First-principles data

Q: What does DFT (PBEsol) give for Pd8Au2Te [C2/m, monoclinic]?
A: The frequency of the lowest Γ-point optical mode (negative values denote imaginary frequencies) is 71.79 cm⁻¹.

Task: estimate the MACE-MPA-0 (machine-learned potential) result for Zr4TiZn [Cmmm, orthorhombic].
Answer: frequency of the lowest Γ-point optical mode (negative values denote imaginary frequencies) 97.24 cm⁻¹

Q: What does PET-OMat-S (machine-learned potential) give for Pt6Ni2Al [C2/m]?
A: The frequency of the lowest Γ-point optical mode (negative values denote imaginary frequencies) is 63.67 cm⁻¹.

Task: estimate the rVV10 result for Mn2GeI6 [P-31m, trigonal] (remark: not the ground state).
Answer: frequency of the lowest Γ-point optical mode (negative values denote imaginary frequencies) 45.76 cm⁻¹

Task: estimate the DFT (PBEsol) result for TiNiGe2 [P4/nmm, tetragonal].
Answer: frequency of the lowest Γ-point optical mode (negative values denote imaginary frequencies) 95.54 cm⁻¹

Task: estimate the vdW-DF-cx result for Sn4Bi2P [R-3m, rhombohedral].
Answer: frequency of the lowest Γ-point optical mode (negative values denote imaginary frequencies) 37.05 cm⁻¹

Q: What does DFT (PBEsol) give for FeCoPtNi [I-4m2, tetragonal]?
A: The frequency of the lowest Γ-point optical mode (negative values denote imaginary frequencies) is 168.9 cm⁻¹.

Q: What does MACE-MPA-0 (machine-learned potential) give for Na5Cl4Br [C2/m, monoclinic]?
A: The frequency of the lowest Γ-point optical mode (negative values denote imaginary frequencies) is 65.57 cm⁻¹.

Task: estimate the DFT (PBEsol) result for Ba2Sr7 [P-3m1, trigonal].
Answer: frequency of the lowest Γ-point optical mode (negative values denote imaginary frequencies) 35.17 cm⁻¹

Q: What does MACE-MPA-0 (machine-learned potential) give for Ba3Au4 [Immm, orthorhombic]?
A: The frequency of the lowest Γ-point optical mode (negative values denote imaginary frequencies) is 29.11 cm⁻¹.

Q: What does rigid-ion Morse (force field) give for Al2Si2O7 [P21/c]?
A: The frequency of the lowest Γ-point optical mode (negative values denote imaginary frequencies) is 133.4 cm⁻¹.

Task: estimate the DFT (PBEsol) result for BaPt2In [P63/mmc, hexagonal].
Answer: frequency of the lowest Γ-point optical mode (negative values denote imaginary frequencies) 23.82 cm⁻¹